BiAgCs2 in No. 63
functional: PET-OMat-S (machine-learned potential)
formation energy from the elements: -0.33 eV atom⁻¹

1T'-molybdenum ditelluride, two-dimensional crystal, 1L
functional: PBE+D3(BJ)
formation energy from the elements: -0.12 eV atom⁻¹

AlGa4As5 in No. 8
functional: DFT (PBEsol)
remark: doubtful: it includes the strain energy of another functional's geometry
formation energy from the elements: -0.35 eV atom⁻¹

CoVSi in No. 216
functional: DFT-LDA
remark: doubtful: it includes the strain energy of another functional's geometry
formation energy from the elements: -0.64 eV atom⁻¹

Janus PtSSe, two-dimensional crystal, 1L
functional: SevenNet-l3i5 (machine-learned potential)
remark: doubtful: it includes the strain energy of another functional's geometry
formation energy from the elements: -0.36 eV atom⁻¹

PdNiK4As4 in No. 12
functional: DFT (PBE)
remark: doubtful: it includes the strain energy of another functional's geometry
formation energy from the elements: -0.46 eV atom⁻¹

NbTaSc2O8 in No. 3
functional: DFT (PBEsol)
formation energy from the elements: -3.23 eV atom⁻¹

NiFeMn in No. 107
functional: r²SCAN+rVV10
remark: not the ground state; doubtful: it includes the strain energy of another functional's geometry
formation energy from the elements: 0.04 eV atom⁻¹